{"formula": "clean Co(0001)", "case": "surface Co atom (bonded to 9 Co, and to Si and Br of the adsorbate; 0.2 Å above the adsorbate-free surface's top heavy atom) beside reacted SiBr4 (split into BrSi (on Co) and 3 × Br (on Co)), surface coverage 1.19 nm⁻²", "xc": "PBEsol ΔSCF on r²SCAN+rVV10 geometries", "remark": "its lab check passed, but had no case like this; other products may be lower; about the mean of a spin-split line", "ΔEB(Co 2p3/2) relative to the substrate line [eV]": -0.25}
{"formula": "bare CoSi2(111), ending in a Si-Co-Si trilayer", "case": "Co atom (bonded to 4 C and Co) of intact adsorbed Co2(CO)8, coverage 0.91 per nm²", "xc": "r²SCAN ΔSCF on r²SCAN+rVV10 geometries", "remark": "not checked against measurements; at best metastable, as a reacted form is lower; a charge-transfer final state, so the main line may lie higher; less sure for a transition metal in a compound", "work-function-corrected Co 2p3/2 BE shift (adsorbate-free surface Φ added) relative to Co bonded to 5 C and Co in gas-phase Co2(CO)8 [eV]": -1.59, "final-state term of the Co 2p3/2 CLS (ref. Co bound to 5 C and Co in Co2(CO)8 gas, adsorbate-free surface WF added) [eV]": -2.09}
{"formula": "bare Ge(100), with buckled dimers (p(2×2))", "case": "Co atom (bonded to 7 C, and to Ge of the surface) of intact adsorbed CoCp(CO)2, coverage 0.78 per nm²", "xc": "r²SCAN ΔSCF on r²SCAN+rVV10 geometries", "remark": "not checked against measurements; less sure, as electrons probably drifted into a level that the hole pulls down; less sure for a transition metal in a compound", "Co 2p3/2 XPS binding-energy shift relative to the Co with 7 C neighbours in gas-phase CoCp(CO)2 [eV]": -0.39, "final-state (screening) part of the Co 2p3/2 shift (relative to Co bonded to 7 C in gaseous CoCp(CO)2) [eV]": -2.46}